Calculated properties

GeSc₄Te₇ [P3̄m1] by DFT-LDA → lowest Γ-point phonon frequency excluding acoustic modes (imaginary reported as negative) 17.14 cm⁻¹
La₃FeAl₂O₉ [P4/mmm] by WC → electronic density of states near the Fermi level (within about 0.4 eV) 0.184 states/eV per atom, near-EF spin polarization -57.91 %